monoclinic YTlBr4 [C2/m, #12] was studied in HSE06, where its calculated energy band gap equals 3.55 eV.